Simulation summary

Formula  Symmetry  System  Functional  Result
MgNiCoF₆  P3̄1c, No. 163  at 300 K  r2SCAN+U  cubic anharmonicity of the forces at classical thermal amplitudes as a percentage of the harmonic term 19; percentage share of four-phonon interactions in the scattering of heat-conducting phonons 5; tunnelling contribution as a percentage of thermal conductivity 7
MgGa₂Se₄  R3̄m, No. 166  at 300 K  r2SCAN+rVV10  cubic anharmonicity of the forces at classical thermal amplitudes as a percentage of the harmonic term 19; percentage share of four-phonon interactions in the scattering of heat-conducting phonons 10; tunnelling contribution as a percentage of thermal conductivity 1
Sr₂Fe₂O₅  Ima2, No. 46  at 300 K  r2SCAN+U  cubic anharmonicity of the forces at classical thermal amplitudes as a percentage of the harmonic term 17; percentage share of four-phonon interactions in the scattering of heat-conducting phonons 17; tunnelling contribution as a percentage of thermal conductivity 27
MgZn₂Se₃  Cc, No. 9  at 600 K  r²SCAN  cubic anharmonicity of the forces at classical thermal amplitudes as a percentage of the harmonic term 30; percentage share of four-phonon interactions in the scattering of heat-conducting phonons 23
SrLa₂Se₄  I4̄2d, No. 122  at 600 K  r2SCAN+rVV10  cubic anharmonicity of the forces at classical thermal amplitudes as a percentage of the harmonic term 22; percentage share of four-phonon interactions in the scattering of heat-conducting phonons 12; tunnelling contribution as a percentage of thermal conductivity 26
delafossite LaCuO2  R-3m  at 300 K  r²SCAN  cubic anharmonicity of the forces at classical thermal amplitudes as a percentage of the harmonic term 20; percentage share of four-phonon interactions in the scattering of heat-conducting phonons 20; tunnelling contribution as a percentage of thermal conductivity 1
MnIn₂O₄  Fd3̄m, No. 227  at 300 K  r2SCAN+U  cubic anharmonicity of the forces at classical thermal amplitudes as a percentage of the harmonic term 18; percentage share of four-phonon interactions in the scattering of heat-conducting phonons 5; tunnelling contribution as a percentage of thermal conductivity 2
Mg2SiO4  P-3m1  at 300 K  r²SCAN  cubic anharmonicity of the forces at classical thermal amplitudes as a percentage of the harmonic term 13; percentage share of four-phonon interactions in the scattering of heat-conducting phonons 7; tunnelling contribution as a percentage of thermal conductivity 5
tetragonal CdP₂  -  at 600 K  r²SCAN  cubic anharmonicity of the forces at classical thermal amplitudes as a percentage of the harmonic term 26; percentage share of four-phonon interactions in the scattering of heat-conducting phonons 14; tunnelling contribution as a percentage of thermal conductivity 3
Ca3In2As4  Pnnm  at 300 K  r2SCAN+rVV10  cubic anharmonicity of the forces at classical thermal amplitudes as a percentage of the harmonic term 19; percentage share of four-phonon interactions in the scattering of heat-conducting phonons 12; tunnelling contribution as a percentage of thermal conductivity 9
NiCrO(PO₄)  C2/c, No. 15  at 600 K  r2SCAN+U  cubic anharmonicity of the forces at classical thermal amplitudes as a percentage of the harmonic term 19; percentage share of four-phonon interactions in the scattering of heat-conducting phonons 16; tunnelling contribution as a percentage of thermal conductivity 11
M-NdNbO₄  -  at 300 K  r²SCAN  cubic anharmonicity of the forces at classical thermal amplitudes as a percentage of the harmonic term 14; percentage share of four-phonon interactions in the scattering of heat-conducting phonons 15; tunnelling contribution as a percentage of thermal conductivity 11
monoclinic NdAl₃(BO₃)₄  C2/c, No. 15  at 300 K  r²SCAN  cubic anharmonicity of the forces at classical thermal amplitudes as a percentage of the harmonic term 12; percentage share of four-phonon interactions in the scattering of heat-conducting phonons 8; tunnelling contribution as a percentage of thermal conductivity 10
Ca₃VN₃  Cmcm, No. 63  at 300 K  r²SCAN  cubic anharmonicity of the forces at classical thermal amplitudes as a percentage of the harmonic term 15; percentage share of four-phonon interactions in the scattering of heat-conducting phonons 11; tunnelling contribution as a percentage of thermal conductivity 5
Na6WO6  R-3  at 600 K  r²SCAN  cubic anharmonicity of the forces at classical thermal amplitudes as a percentage of the harmonic term 28; percentage share of four-phonon interactions in the scattering of heat-conducting phonons 14; tunnelling contribution as a percentage of thermal conductivity 27
Sr2CaRhO6  P21/c  at 300 K  r²SCAN  cubic anharmonicity of the forces at classical thermal amplitudes as a percentage of the harmonic term 17; percentage share of four-phonon interactions in the scattering of heat-conducting phonons 8; tunnelling contribution as a percentage of thermal conductivity 15
SrBiF₇  P2₁/m, No. 11  at 300 K  r²SCAN  cubic anharmonicity of the forces at classical thermal amplitudes as a percentage of the harmonic term 17; percentage share of four-phonon interactions in the scattering of heat-conducting phonons 24; tunnelling contribution as a percentage of thermal conductivity 40
Sr₃In₂P₄  Pnnm, No. 58  at 600 K  r2SCAN+rVV10  cubic anharmonicity of the forces at classical thermal amplitudes as a percentage of the harmonic term 27; percentage share of four-phonon interactions in the scattering of heat-conducting phonons 17; tunnelling contribution as a percentage of thermal conductivity 12
MnV₂Se₄  C2/m, No. 12  at 600 K  r²SCAN  cubic anharmonicity of the forces at classical thermal amplitudes as a percentage of the harmonic term 25; percentage share of four-phonon interactions in the scattering of heat-conducting phonons 12; tunnelling contribution as a percentage of thermal conductivity 9
GaGeS  R-3m  at 300 K  r2SCAN+rVV10  cubic anharmonicity of the forces at classical thermal amplitudes as a percentage of the harmonic term 16; percentage share of four-phonon interactions in the scattering of heat-conducting phonons 10; tunnelling contribution as a percentage of thermal conductivity 0.00
BaCaZnAs₂  Cmc2₁, No. 36  at 300 K  r2SCAN+rVV10  cubic anharmonicity of the forces at classical thermal amplitudes as a percentage of the harmonic term 19; percentage share of four-phonon interactions in the scattering of heat-conducting phonons 6; tunnelling contribution as a percentage of thermal conductivity 5
CaBi₄Si₃O₁₃  P6₃, No. 173  at 300 K  r²SCAN  cubic anharmonicity of the forces at classical thermal amplitudes as a percentage of the harmonic term 14; percentage share of four-phonon interactions in the scattering of heat-conducting phonons 30; tunnelling contribution as a percentage of thermal conductivity 65
Sr₃Al₂P₄  C2/c, No. 15  at 600 K  r²SCAN  cubic anharmonicity of the forces at classical thermal amplitudes as a percentage of the harmonic term 26; percentage share of four-phonon interactions in the scattering of heat-conducting phonons 13; tunnelling contribution as a percentage of thermal conductivity 18
Cu2Cr3HfS8  Pmna  at 300 K  r²SCAN  cubic anharmonicity of the forces at classical thermal amplitudes as a percentage of the harmonic term 18; percentage share of four-phonon interactions in the scattering of heat-conducting phonons 6; tunnelling contribution as a percentage of thermal conductivity 2